{"formula": "alpha-Al₂O₃", "case": "lanthanum-carbon pair (La_Al–C_Al), charge +2, spin 1/2, about C1 symmetry, nucleus: O with 4 Al at 1.85 to 1.98 Å, 4.83 Å from the atom with the most spin", "xc": "r2SCAN on HSE06 geometries", "¹⁷O quadrupole coupling constant [MHz]": 2.05, "net unpaired spin inside the atomic Voronoi polyhedron [electrons]": 0.021}